Calculated properties

compound & space group & experimental value & method & remark & formation energy [eV/atom] \\
\hline
orthorhombic Zr4TaAl & Amm2, No. 38 & - & PET-MAD-S 1.6 (machine-learned potential) & - & -0.11 \\
hexagonal YHfPt4Zn2 & P-6m2, No. 187 & - & LDA & - & -0.93 \\
tetragonal HfPtPdAg & I-4m2, No. 119 & - & PBEsol & - & -0.71 \\
TiHf2O6 & P-31m & - & PBEsol & - & -3.20 \\
Zr4RhGa & I422 & - & MS-PBEl & - & -0.56 \\
hexagonal CdAg6Al & P-6m2, No. 187 & - & r2SCAN & - & -0.03 \\
trigonal ordered Cs0.5Rb0.5CdAs & P-3m1, No. 164 & - & PBEsol & - & -0.37 \\
Ta2SiP & P4mm & - & r2SCAN-L & - & -0.40 \\
Sc2RuAl & Fm-3m & - & HSE06 & doubtful: it includes the strain energy of another functional's geometry & -0.65 \\
orthorhombic In2Ga3P3Te3 & Pmm2, No. 25 & - & HSE06 & doubtful: it includes the strain energy of another functional's geometry & -0.39 \\
trigonal YInSe3 & P3m1, No. 156 & - & r2SCAN+D3(BJ) & - & -1.42 \\
K4SnGeSe2Te2 & Pm & - & r2SCAN & - & -0.93 \\
rhombohedral Cs2AuI & R3m, No. 160 & - & HSE06 & - & -0.99 \\
tetragonal ordered Sr0.5Ca0.5La2InN & I4/mmm, No. 139 & - & r2SCAN & - & -0.97 \\
Ta2ZrN3 & P-62c & - & PBEsol & - & -1.46 \\
orthorhombic Ba2MgAs2 & Cmc21, No. 36 & - & LDA & - & -1.18 \\
trigonal TiNbNi2Zn2 & P-3m1, No. 164 & - & AM05 & - & -0.30 \\
SnGe3Se2Te2 & Cm & - & PBEsol & - & -0.21 \\
rhombohedral PbBi2HfO6 & R3, No. 146 & - & r2SCAN & - & -1.93 \\
K2NiF4-type rubidium tetrafluorozincate & - & - & PBEsol & - & -2.60 \\
monoclinic AgGaSeTe & Cc, No. 9 & - & PBEsol & - & -0.31 \\
tetragonal ordered RbBr0.2I0.8 & I4/mmm, No. 139 & - & rSCAN & doubtful: it includes the strain energy of another functional's geometry & -1.84 \\
monoclinic Cd2MgSeTe2 & Cm, No. 8 & - & rev-vdW-DF2 & doubtful: it includes the strain energy of another functional's geometry & -0.66 \\
tetragonal ordered Mg0.25Cd0.5Zn0.25S & P-42m, No. 111 & - & LDA & - & -0.94 \\
tetragonal KAlSiO4 & I-4, No. 82 & KAlSiO4 (kaliophilite): formation enthalpy -2121.3 kJ/mol (298 K) & r2SCAN+D4 & - & -3.02 \\
cubic ZrTaNb2 & Fm-3m, No. 225 & - & RPA@r2SCAN & - & 0.09 \\
rhombohedral SnZn3Se2Te2 & R3m, No. 160 & - & rVV10 & - & -0.32 \\
tetragonal MoPtAl2 & P4/mmm, No. 123 & - & r2SCAN & - & -0.61 \\
rhombohedral LiMgBi & R-3m, No. 166 & - & AM05 & doubtful: it includes the strain energy of another functional's geometry & -0.40 \\
Cu2ZnSnSeS3 & Cm & - & MACE-MPA-0 (machine-learned potential) & - & -0.45 \\
CsAg2YCl6 & R-3 & - & HSE06 & - & -1.71 \\
rhombohedral mercury(II) hexafluorosilicate (HgSiF6) & R-3, No. 148 & - & SevenNet-0 (machine-learned potential) & - & -2.46 \\